Calculated properties

| Compound | Symmetry | Case | Method | Remark | Result |
|---|---|---|---|---|---|
| Al2CO | R-3m | Cu_Al | the study of a defect (r²SCAN, against HSE06's band edges, with one trapped carrier's self-interaction removed) | - | defect formation energy for a midgap Fermi level, minimized over the allowed atomic chemical potentials 1.49 eV |
| CrSiTe3 | R-3 | (0001) surface | r²SCAN+rVV10 | - | VBM depth below vacuum 5.28 eV |
| DyHCl2 | P6_3/mmc | - | rev-vdW-DF2 | 4f moments left out | magnetic moment 0.00 Bohr magnetons per atom |
| ZrZnB4C16N16 | P-3m1 | - | r²SCAN+rVV10 | - | theoretical density 1.78 g cm⁻³; formation energy ΔEcp relative to the most competing phases 604 meV/atom; cohesive energy 5.97 eV per atom; density of states at the Fermi level 0.08 per eV per atom |
| BiPbTl2 | P4mm | - | DFT-r2SCAN | - | magnetic moment 0.00 Bohr magnetons per atom |
| CaB2C2 | I4/mcm | - | DFT-r2SCAN | - | theoretical density 2.70 g cm⁻³; formation energy ΔEcp relative to the most competing phases -68 meV/atom; cohesive energy 6.36 eV per atom |
| W3In2O12 | Pbcn | - | DFT-PBEsol | - | theoretical density 5.02 g cm⁻³; formation energy ΔEcp relative to the most competing phases 34 meV/atom |
| Ag8YLa7O16 | P-1 | (1-21) surface | DFT-r2SCAN | - | VBM depth below vacuum 4.86 eV |
| RbLuSe2 | R-3m | - | DFT-r2SCAN | - | theoretical density 5.90 g cm⁻³; formation energy ΔEcp relative to the most competing phases -177 meV/atom; cohesive energy 4.49 eV per atom |
| θ-Al2Cu | I4/mcm | (100) surface, slab: large | DFT-r2SCAN | - | E_ads of OH (r2SCAN) -1.55 eV; E_ads of OOH (r2SCAN) 2.59 eV; E_ads(OH) − E_ads(OOH) (r2SCAN) -4.142 eV |
| Ta2Ti3C4 | P-3m1 | - | DFT-r2SCAN | - | incompressibility 260 GPa |
| Ga2Ba3O6 | I4/mmm | - | DFT-HSE06 | - | calculated energy band gap 2.46 eV |
| RuMnAs2 | Pmn2_1 | - | DFT-r2SCAN | - | heat of formation -0.38 eV per atom |
| CaBi6O20P4 | P-1 | - | the study of doping limits (r²SCAN, against HSE06's band edges) | - | p-type pinning energy relative to the VBM 1.88 eV |
| Y4SnN3 | P63/mmc | (0001) surface | DFT-r2SCAN | on the Y side of (0001), nearest to Y | activation barrier Ea for dissociative adsorption of H2(g) calculated with the r2SCAN functional 0.138 eV; H2 dissociation TS energy (r2SCAN) 0.14 eV |
| Sn4Pd8DyLi3 | Pm-3m | (221) surface | DFT-r2SCAN | - | specific surface energy 1.01 J/m^2 |